Cs3NaAu2As2 [#6] was studied in r2SCAN+rVV10, where its energy above hull (E_hull) equals 51 meV/atom, its cohesive energy Ec equals 2.71 eV atom⁻¹, its volumetric mass density equals 6.02 g cm⁻³ and its formation energy with SOC equals -0.551 eV atom⁻¹. Within r2SCAN, Au8In2Al3 [#65] is found to have a volume per atom of 19.4 Å3/atom. C14H16MnN2O6 [#14] was studied in r2SCAN+rVV10 shifted to the HSE06 gap, where its n at 589 nm along the indicatrix axis 29° from the crystallographic c axis equals 1.56, its refractive index along the b axis at 589 nm equals 1.85 and its index of refraction at 16° to the a-axis for a wavelength of 589 nm equals 1.85. YSc2ZnO [#123] was studied in r2SCAN, where its absorption cross section per unit volume of a small sphere in water from 400 to 700 nm equals 19 μm²/μm³ and its absorption cross section per unit volume of a small sphere in water from 700 to 1350 nm equals 4.1 μm²/μm³. Ru2CrGa [#123] was studied in r2SCAN, where its distance between the nearest ruthenium and chromium atoms equals 2.57 angstrom and its distance between the nearest ruthenium and gallium atoms equals 2.60 angstrom. Li3InU3Se8 [#166] was studied in r2SCAN, where its partial DOS of In 5s states at EF per eV and In atom equals 0.20, its partial DOS of In 5p states at EF per eV and In atom equals 0.005, its partial DOS of U 6d states at EF per eV and U atom equals 0.20, its partial DOS of U 5f states at EF per eV and U atom equals 0.73 and its partial DOS of Se 4p states at EF per eV and Se atom equals 0.064. Within r2SCAN, Sr2ScSbO6 [P21/c] is found to have an energy above hull (E_hull) of 0.0 meV/atom, a cohesive energy Ec of 5.69 eV atom⁻¹, a volumetric mass density of 5.58 g cm⁻³ and a formation energy with SOC of -2.960 eV atom⁻¹. Experimentally, Sr2ScSbO6 (tetragonal) has a density of 5.49 g/cm³. Within r2SCAN, YbNiIr [#74] is found to have a partial DOS of Yb 5d states at EF per eV and Yb atom of 0.28, a partial DOS of Yb 4f states at EF per eV and Yb atom of 3.36, a partial DOS of Ni 3d states at EF per eV and Ni atom of 0.79 and a partial DOS of Ir 5d states at EF per eV and Ir atom of 0.86. Within r2SCAN+rVV10, Cs2PuI4Cl2 [#12] is found to have a distance between the nearest plutonium and chlorine atoms of 2.58 angstrom, a distance between the nearest plutonium and iodine atoms of 3.00 angstrom and a distance between the nearest cesium and chlorine atoms of 3.52 angstrom. Cd2ZnTe2Se [#36] was studied in r2SCAN+SOC, where its valence-band spin splitting equals 0.00 meV, its valence-band spin-splitting coefficient α equals 0.06 eV Å and its CB spin splitting equals 0.00 meV. MnFe [C2/m] was studied in r2SCAN, where its resistivity–mean free path product along the worst axis equals 22.2 ×10⁻¹⁶ Ω m². Y5Te4Se [I4/mmm] was studied in r2SCAN+rVV10, where its E_f equals -1.64 eV atom⁻¹.